## beta1-Cu3Al [Fm-3m], Ru substituting for Al, 1 in 8
r2SCAN+SOC results
energy of substitution: 2.01 eV

## HfTaS2Se2 [C2/m], Br substituting for S, 1 in 12
mBEEF results
remark: doubtful: it includes the strain energy of another functional's geometry
energy of substitution: -0.28 eV

## CoGaGe [Pnma, no. 62], aluminum on the cobalt site, 1 in 8
PET-OMat-S (machine-learned potential) results
energy of substitution: 1.18 eV

## LaPdAs [P6₃/mmc, no. 194], antimony on the arsenic site, 1 in 8
MACE-MPA-0 (machine-learned potential) results
energy of substitution: 0.45 eV

## MoPd₉Ag₂ [P4/mmm, no. 123], magnesium on the silver site, 1 in 4
vdW-DF-C09 results
remark: doubtful: it includes the strain energy of another functional's geometry
energy of substitution: -1.80 eV

## ZrNi₂Si₃ [C2/m, no. 12], antimony on the silicon site (5-fold site), 1 in 24
PET-OMat-S (machine-learned potential) results
energy of substitution: 1.46 eV

## ScPt₂Si₂ [P4/nmm, no. 129], titanium on the scandium site, 1 in 8
PET-OMat-S (machine-learned potential) results
energy of substitution: 1.30 eV

## BiNbO4 [P-1], Ce substituting for Nb (site 2 of 2), 1 in 4
SevenNet-0 (machine-learned potential) results
energy of substitution: -0.54 eV

## MgGa₂Se₂Te₂ [P1, no. 1], aluminum on the magnesium site, 1 in 5
DFT (r2SCAN) results
remark: doubtful
energy of substitution: 2.07 eV

## Zn₃SSeTe [Pm, no. 6], antimony on the tellurium site (site 1 of 2), 1 in 4
DFT (PBEsol) results
remark: doubtful
energy of substitution: 1.41 eV

## K₃Na₃Nb₈P₅O₃₅ [R32, no. 155], nitrogen on the oxygen site (site 6 of 7), 1 in 35
hybrid DFT (HSE06) results
remark: doubtful: it includes the strain energy of another functional's geometry
energy of substitution: 2.78 eV

## CaZn₁₁ [I4₁/amd, no. 141], silver on the zinc site (site 1 of 3), 1 in 22
DFT (r2SCAN) results
energy of substitution: -0.19 eV

## ZrTi₄Ir [C2/m, no. 12], molybdenum on the titanium site (13-fold site), 1 in 24
hybrid DFT (HSE06) results
energy of substitution: 0.03 eV

## LaY4Ag [P4/mmm], Cu substituting for Ag, 1 in 4
hybrid DFT (HSE06) results
energy of substitution: 0.21 eV

## Ga₂Al₃P₄Sb [Imm2, no. 44], arsenic on the phosphorus site (site 3 of 4), 1 in 12
DFT (r2SCAN) results
energy of substitution: 0.16 eV

## skippenite (Bi₂Se₂Te), sodium on the bismuth site, 1 in 14
DFT (LDA) results
remark: doubtful: it includes the strain energy of another functional's geometry
energy of substitution: 0.09 eV